Calculations on Ba2Pt in R-3m with PET-OMAD-S (machine-learned potential) (remark: without LO-TO splitting) yield a highest phonon wavenumber at q = 0 (without LO–TO splitting) of 96 1/cm. With GGA-PBEsol, we obtain for Ta3Nb in P4/mmm (remark: without LO-TO splitting) a highest phonon wavenumber at q = 0 (without LO–TO splitting) of 197 1/cm.